Simulation summary

Ba1 Rh12 Si6 (#166); r2SCAN; magnetic moment per atom 0.00 μB per atom
F4 Sn1 (#139); r2SCAN+rVV10; modulus of elasticity in shear 45 GPa; tensile modulus 109 GPa
In2 O5 Zn2 (#160); derived from G0W0 from HSE06; band gap increase from HSE06 to G0W0 0.76 eV
As3 Na1 O9 Sr1 (#2); r2SCAN+rVV10; incompressibility 50 GPa